DFT results

* HBr adsorbed on hydroxylated monoclinic ZrO2(001), with 7.5 bridging OH per nm², coverage 0.93 per nm², intact: r2SCAN+rVV10 (remark: at best metastable, as a reacted form is lower in r2SCAN+rVV10) Br-H(ads)···O hydrogen bond length (shortest, H···O) 1.75 Å, largest Br-H bond length change upon adsorption 0.054 Å
* pyridine adsorbed on GaN(10-10), with one F on each top Ga and one H on each top N, adsorbed without dissociation, 1.01/nm²: r2SCAN+rVV10 closest H···N hydrogen-bonding contact, surface N-H as donor 1.77 Å